First-principles data

According to r²SCAN+rVV10, an F atom (bonded to Cu of the surface; one of 2 alike) of reacted NF3 (split into NO (with O from the slab, with no bond to the surface) and 3 × F (on Cu)) on clean Cu₂O(111) slab (surface coverage 0.81 nm⁻²) (remark: another termination may be more stable; the surface is metastable, as it has a lower form; includes a rearrangement of the slab; other products may be lower) has a r(F_ads–Cu_surf) of 1.78 angstrom and a height z (z = 0 at the top heavy atom of the adsorbate-free surface) of 1.0 angstrom.